Simulation summary

hexagonal SrPtNi4 (P-6m2, No. 187) by OFR2 -> mean density of states in a window of roughly ±0.2 eV centred on E_F 1.132 states/eV per atom, spin polarisation of the electronic states near the Fermi level -47.60 %, maximum local spin moment 0.545 Bohr magnetons
Au3Cu (Pm-3m), -2% biaxial strain in the (110) plane by PBEsol (remark: doubtful) -> mean density of states in a window of roughly ±0.2 eV centred on E_F 0.289 states/eV per atom, average band velocity magnitude at E_F 8.640 10⁵ m/s